Calculated properties

Task: estimate the HSEsol result for Pt(Al) in MoSi2-type Au₂Al (1 of 9 replaced).
Answer: DOS within ~0.4 eV of EF 0.215 states/eV per atom

Q: What does r2SCAN+SOC give for Cd(Hf) (6-fold site) in Hf₃Si₂ (P4/mbm, no. 127) (1 of 18 replaced)?
A: The DOS within ~0.4 eV of EF is 0.538 states/eV per atom.

Q: What does HSE06 give for the (100) surface of LiAgMoO₄ (I-4, no. 82) (film 12.6 angstroms in thickness)?
A: The electron affinity (EA) is 3.68 eV.

Task: estimate the HSE06 result for the (101) surface of α-CuAlBr4 (P-42c) (5.0 Å film).
Answer: electron affinity (EA) 2.69 eV